Computed values

Q: What does r²SCAN ΔSCF with a full core hole give for HS–Si–CH2–Si–NH2 dimers at −1% strain?
A: The ΔBE(Si 2p, left atom) is 0.87 eV and the Si 2p binding energy shift of the right atom is 0.69 eV.

Q: What does PBEsol, harmonic give for KSiHS in P2_1/m, #11?
A: The lowest Γ-point optical phonon frequency (PBEsol, negative if imaginary) is 45 cm^-1, the PBEsol wavenumber of the highest mode at q = 0 with no LO-TO correction is 1966 cm^-1, the lowest cell-doubling zone-boundary phonon frequency from PBEsol (imaginary frequencies given as negative) is 13 cm^-1, the PBEsol minimum phonon frequency ω_min (negative if imaginary, otherwise set to 0) is 0 cm^-1, the ω_max (PBEsol phonons) is 1977 cm^-1 and the centroid of the PBEsol phonon density of states is 423 cm^-1.

Task: estimate the DFT (r2SCAN) result for Sr2CuO4 in I4/mmm.
Answer: crystallographic density Dx 5.54 g/cm^3, formation energy with respect to competing phases 33 meV atom⁻¹ and atomisation energy per atom 4.71 eV/atom

Q: What does our DFT code (r²SCAN) give for CuAlO2–CuGaO2 alloy (50% CuGaO2) doped with Mg to 10^20.14 cm⁻³, grown at 900 °C, anion share 0.7, copper share 1 and a hydrogen partial pressure of 10^−2 bar, with a post-growth anneal at 600 °C (remark: hydrogen from H2 or its compound with the anion, whichever gives it the lower chemical potential)?
A: The decimal logarithm of the hole number density per cubic centimetre is 19.28 and the base-10 logarithm of the compensating charge per cubic centimeter is 13.49.

Q: What does r²SCAN+rVV10 give for CsLuO2 in Pna21?
A: The calculated band gap is 3.5 eV.

Q: What does r²SCAN+rVV10 give for CeCuAs2 in P4/nmm, #129?
A: The heat of formation is -1.0 eV/atom.

Q: What does r²SCAN+rVV10, averaged at 300 K give for SbO(AsO4) in Pnma, #62?
A: The average effective mass of holes is 3.44 m₀.

Task: estimate the r²SCAN+rVV10 with independent particles and HSE06's gap, at long wavelengths result for CsCdPO4 in P63 (gap: HSE06, wavelength: 589, thickness: 500).
Answer: index of refraction n(λ → ∞) at the independent-particle level 1.63 and long-wavelength birefringence in the independent-particle approximation 0.028

Task: estimate the vdW-DF3-opt2 result for La2SbCl2 in P-3m1, #164.
Answer: crystallographic density Dx 5.25 g/cm^3, formation energy with respect to competing phases 47 meV atom⁻¹ and density of states at the Fermi level 0.61 per eV per atom

Task: estimate the HSE06+D3 result for LaB2N3 in P6/mmm, #191.
Answer: calculated band gap 1.1 eV

Task: estimate the hybrid DFT (HSE06) result for LiInF4 in Pbcn, #60.
Answer: calculated band gap 6.7 eV

Task: estimate the DFT (r2SCAN) result for K2Na3La3O7 in R3m, #160.
Answer: average volume per atom 17 Å³/atom

Task: estimate the DFT (r2SCAN) result for AlN: AlN with 5 N added, in charge state +2, structure fe63ff.
Answer: ΔE vs. initial structure -0.76 eV

Q: What does VASP (PBEsol) give for Si with 5.7×10¹⁴ cm⁻³ As at +0.11% strain?
A: The binding energy is 35.3 meV, the rms radial extent is 3.09 nm and the impurity freeze-out temperature is 58.6 K.

Q: What does r²SCAN+rVV10 give for La4C2Cl5 in Immm, #71?
A: The net magnetization is 0.0 μB per atom.

Task: estimate the band alignment in G0W0 (on r²SCAN's bands) result for the (0001) surface of NaAs4O6Cl in P6/mmm, #191.
Answer: ionization energy (G0W0) 7.57 eV and E_vac − E_CBM (G0W0, most stable face) 1.98 eV

Task: estimate the PET-MAD, by classical dynamics result for KAg3S2 in C2/m, #12 (element: Ag, temperature: 600, vacancies: 0) (remark: an upper limit).
Answer: log10 D*(Ag) at 600 K (value or upper limit, perfect crystal, universal-potential MD) -8.43 cm²/s and universal-MLIP MD log₁₀(σ) for Ag ion conduction in the defect-free lattice at T = 600 K (value or upper bound) -3.20 S/cm

Q: What does our DFT code (LDA) give for H in Mo (c_Rh = 100 ppm, T = 150 °C)?
A: The hopping barrier is 0.117 eV, the binding energy to the trap is 0.271 eV, the log10(D_app [m²/s]) is -8.642 and the decimal logarithm of the effective Sieverts solubility in mol·m⁻³·Pa^(−1/2) is -4.63.

Q: What does DFT (r2SCAN) give for the (010) surface of IrPS in P2_1/c, #14?
A: The vacuum work function is 5.0 eV.

Task: estimate the DFT (PBE) result for Sc2Os in I4/mmm, #139.
Answer: net magnetization 0.0 μB per atom

Q: What does VASP (PBEsol with hybrid band edges) give for 450 °C-annealed ZnTe with a MgTe content of 36% and phosphorus doping of 10^18 cm⁻³ (growth conditions: 750 °C, anion share 0.6, 10^−1 bar hydrogen)?
A: The decimal logarithm of the hole number density per cubic centimetre is 16.99 and the chemical-potential supersaturation is 0.0878 eV.

Task: estimate the the study of a defect (r²SCAN, against HSE06's band edges) result for H in an interstitial position (H_i) in SrSnSe2 in Pmn2_1, #31.
Answer: E_form (mid-gap Fermi level, growth conditions favoring the defect) 1.58 eV and formation energy of H_i⁺ at the VBM relative to H2 gas 1.21 eV

Q: What does our DFT code (PBEsol) give for Si: the Si(001) surface with 1 C, 1 O and 2 H added, and 1 Si removed, structure 4a14aa?
A: The ΔE vs. initial structure is -3.93 eV.

Task: estimate the HSE06+D3 result for Pb2(BO3)I in P321.
Answer: net magnetization 0.0 μB per atom